Formula & Space group & Case & Functional & Result \\
\hline
Mo$_9$NiSi$_6$ (molybdenum nickel silicide) & C2 & V$_{\mathrm{Si}}^{0}$ (next to 8 Mo and 2 Si), 32-atom cell & r²SCAN & electronic density of states near the Fermi level (within about 0.4 eV) 0.576 states/eV per atom \\
MgRuCoSi & F-43m & - & r²SCAN & electronic density of states near the Fermi level (within about 0.4 eV) 0.510 states/eV per atom \\
MgMn2Pd5 & C2/m & Ag substituting for Pd (next to 2 Mg, 4 Mn and 6 Pd), 1 in 20 & r2SCAN+rVV10 & electronic density of states near the Fermi level (within about 0.4 eV) 0.326 states/eV per atom; cell spin magnetic moment 0.067 μ_B; largest on-site spin moment 4.206 μ_B \\
G-phase MnAl$_{12}$ & - & Ag$_{\mathrm{Mn}}$, 1 in 4 & r2SCAN+rVV10 & electronic density of states near the Fermi level (within about 0.4 eV) 0.308 states/eV per atom \\
ZrNi5As & P4/mmm & neutral As vacancy, 28-atom cell & PBEsol & electronic density of states near the Fermi level (within about 0.4 eV) 0.369 states/eV per atom \\
intermetallic Sc$_3$Pd$_2$Zn$_7$ & C2/m & V$_{\mathrm{Sc}}^{0}$ (15-fold site), 36-atom cell & HSEsol & electronic density of states near the Fermi level (within about 0.4 eV) 0.481 states/eV per atom \\
Nb2C & P-3m1 & - & PBEsol & electronic density of states near the Fermi level (within about 0.4 eV) 0.540 states/eV per atom \\
intermetallic Nb$_3$Mo$_2$ & I4/mmm & V$_{\mathrm{Mo}}^{0}$, 25-atom cell & rev-vdW-DF2 & electronic density of states near the Fermi level (within about 0.4 eV) 0.877 states/eV per atom \\
intermetallic Hf$_2$PdAg$_3$ & P4mm & V$_{\mathrm{Ag}}^{0}$ (next to 4 Ag, 5 Hf and 1 Pd), 24-atom cell & HSE06 & electronic density of states near the Fermi level (within about 0.4 eV) 0.346 states/eV per atom \\
intermetallic HfAu$_2$Al & Fm$\bar{3}$m & Zn$_{\mathrm{Au}}$, 1 in 16 & HSE06 & electronic density of states near the Fermi level (within about 0.4 eV) 0.258 states/eV per atom \\
HfTa$_2$Nb$_2$C$_5$ (hafnium tantalum niobium carbide) & R$\bar{3}$m & Ti$_{\mathrm{Ta}}$, 1 in 8 & HSE12s & electronic density of states near the Fermi level (within about 0.4 eV) 0.242 states/eV per atom \\
V2W6CN7 & P3m1 & - & HSE06 & electronic density of states near the Fermi level (within about 0.4 eV) 0.353 states/eV per atom \\
WMo$_2$C$_3$ (tungsten molybdenum carbide) & P$\bar{6}$2m & Ge$_{\mathrm{C}}$, 1 in 18 & r2SCAN+D3(BJ)-ATM+SOC & electronic density of states near the Fermi level (within about 0.4 eV) 0.222 states/eV per atom \\
B11 TiAu & P4/nmm & Re substituting for Ti, 1 in 16 & r2SCAN+SOC & electronic density of states near the Fermi level (within about 0.4 eV) 0.569 states/eV per atom \\
V$_5$S$_4$ (vanadium sulfide) & I4/m & Ag$_{\mathrm{V}}$ (12-fold site), 1 in 15 & HSE06 & electronic density of states near the Fermi level (within about 0.4 eV) 0.429 states/eV per atom \\
intermetallic SrCa$_{11}$ & P4/mmm & - & PBEsol & electronic density of states near the Fermi level (within about 0.4 eV) 1.189 states/eV per atom \\
intermetallic IrRhNi$_2$ & I$\bar{4}$m2 & Au$_{\mathrm{Ir}}$, 1 in 9 & r²SCAN & electronic density of states near the Fermi level (within about 0.4 eV) 1.326 states/eV per atom \\
Y$_4$SiAs$_2$Se & I$\bar{4}$m2 & Sb$_{\mathrm{Se}}$, 1 in 8 & rev-vdW-DF2 & electronic density of states near the Fermi level (within about 0.4 eV) 0.248 states/eV per atom \\
Zr$_3$Ti$_3$GeSi$_2$ & P31m & V$_{\mathrm{Ti}}^{0}$, 27-atom cell & HSE12s & electronic density of states near the Fermi level (within about 0.4 eV) 0.604 states/eV per atom \\
NbVN$_2$ (niobium vanadium nitride) & P$\bar{6}$m2 & - & mBEEF & electronic density of states near the Fermi level (within about 0.4 eV) 0.321 states/eV per atom \\
intermetallic Fe$_{13}$Ga$_9$ & C2/m & V$_{\mathrm{Fe}}^{0}$ (site 4 of 6), 44-atom cell & PBEsol & electronic density of states near the Fermi level (within about 0.4 eV) 0.814 states/eV per atom; electron spin polarization in an energy window around E$_F$ -41.33 %; cell spin magnetic moment 48.73 μ_B; largest on-site spin moment 2.284 μ_B \\
intermetallic MgTi$_5$Ni$_6$ & C2/m & Nb$_{\mathrm{Ti}}$ (site 2 of 3), 1 in 10 & mBEEF & electronic density of states near the Fermi level (within about 0.4 eV) 0.877 states/eV per atom \\
Pt$_5$SnSb (platinum tin antimonide) & P4/mmm & - & HSE06 & electronic density of states near the Fermi level (within about 0.4 eV) 0.294 states/eV per atom \\
intermetallic Ca$_3$Pd$_2$Ag$_7$ & C2/m & H$_{\mathrm{i}}^{0}$, 36-atom cell & BEEF-vdW & electronic density of states near the Fermi level (within about 0.4 eV) 0.400 states/eV per atom \\
intermetallic MgZr$_2$Pd$_9$ & P4/mmm & - & LDA & electronic density of states near the Fermi level (within about 0.4 eV) 0.549 states/eV per atom \\
intermetallic Ni$_4$Cu$_3$Al$_7$ & Amm2 & Ge$_{\mathrm{Al}}$ (site 2 of 7), 7.14% Ge & HSE06 & electronic density of states near the Fermi level (within about 0.4 eV) 0.202 states/eV per atom \\
YPt3Ga4 & P4/mmm & neutral Y vacancy, 32-atom cell & PBEsol & electronic density of states near the Fermi level (within about 0.4 eV) 0.478 states/eV per atom \\
Sc3ZrSn2 & P-4m2 & neutral Zr vacancy, 24-atom cell & vdW-DF-C09 & electronic density of states near the Fermi level (within about 0.4 eV) 1.032 states/eV per atom \\
IrPd7 & Fm-3m & neutral Ir vacancy, 32-atom cell & r2SCAN+SOC & electronic density of states near the Fermi level (within about 0.4 eV) 1.580 states/eV per atom \\
3R-LiTiS$_2$ & - & Li$_{\mathrm{Ti}}^{0}$, 52-atom cell & HSEsol & electronic density of states near the Fermi level (within about 0.4 eV) 0.333 states/eV per atom \\
intermetallic Ta$_2$V$_6$Pd & Immm & - & r²SCAN & electronic density of states near the Fermi level (within about 0.4 eV) 0.985 states/eV per atom; alloy formation enthalpy from the I4/mmm parent compounds Ta$_8$Pd and V$_8$Pd 16.66 meV/atom \\
intermetallic PtCu$_8$ & I4/mmm & V$_{\mathrm{Cu}}^{0}$ (next to 10 Cu and 2 Pt), 27-atom cell & PBEsol & electronic density of states near the Fermi level (within about 0.4 eV) 0.337 states/eV per atom \\